Calculated properties

Crystal, Space group, Case, Theory, Remark, CBM depth below vacuum [eV]
rubidium lithium lead chloride RbLiPbCl6, "P312, No. 149", "(11-20) face, 6.6 Å thin film", HSEsol, -, 5.49
MnC2O6, R-3, "sheet, 1 layer", r2SCAN+rVV10, -, 5.72
TlSe-type InGaSe2(100) surface, -, 4.1 Å thin film, TM, -, 5.23
cadmium zinc telluride Cd4ZnTe5, "I-4, No. 82", "(100) face, 15.2 Å thin film", DFT (r2SCAN), -, 4.12
MgSiO3 post-perovskite(110) surface, -, 5.2 Å thin film, PBEsol+D3(BJ), -, 3.12
WMoS3Se, "C2/m, No. 12", "isolated sheet, 1 layer thick", rVV10, doubtful, 4.02
rubidium oxide Rb2O, -, "(10-10) thin film, with a thickness of about 14 Å", HSE12s, -, 1.10
RbK4F5, C2/m, "(100) surface, 11.0 Å film", DFT (r2SCAN), -, 0.82
TlSe-type InGaTe2(100) surface, "I4/mcm, No. 140", 4.1 Å thin film, DFT (LDA), -, 4.65
Na5Cl4Br, C2/m, "(010) surface, 4.0 Å film", HISS, -, 1.67
RbGaSbH(11-20) surface, "P3m1, No. 156", 8.7 Å thin film, HISS, -, 2.42
potassium bismuth oxide K3BiO4, "P-1, No. 2", "(100) face, 12.1 Å thin film", hybrid DFT (HSE06), -, 2.57
Sc5Ga2N7, C2/m, "(100) surface, 9.8 Å film", hybrid DFT (HSE06), -, 3.41
NbCuTe2, P21/m, "(010) surface, 3.8 Å film", DFT (r2SCAN), -, 4.43
CaZnAsCl, "R-3m, No. 166", "isolated sheet, 1 layer thick", rVV10, -, 4.19
calcium gallium iodide CaGaI3, "C2/m, No. 12", "(110) face, 12.9 Å thin film", DFT (r2SCAN), -, 2.62
Pb3SeTe2(010) surface, "Pmmn, No. 59", 6.4 Å thin film, hybrid DFT (HSE06), -, 3.08
lithium chloride LiCl, -, "(110) thin film, with a thickness of about 12 Å", DFT (r2SCAN), -, 1.47
niobium tin sulfide Nb2Sn3S10, "C2/m, No. 12", "isolated sheet, 2 monolayers", r2SCAN+D3(BJ), -, 5.71
Al2BP2As(100) surface, "I-4m2, No. 119", 9.1 Å thin film, mBEEF, -, 5.13
beryllium mercury telluride BeHg2Te3, "Cmc21, No. 36", "(100) face, 13.1 Å thin film", HISS, -, 3.56
barium strontium chromium oxide BaSrCrO4, "P21/m, No. 11", "(100) face, 11.1 Å thin film", HSEsol, -, 1.96
Ga2Al2BAs5(11-20) surface, "R3m, No. 160", 7.8 Å thin film, HISS, -, 3.96
lead cadmium telluride Pb2CdTe3, "P-3m1, No. 164", "(10-10) face, 11.6 Å thin film", N12-SX, -, 3.83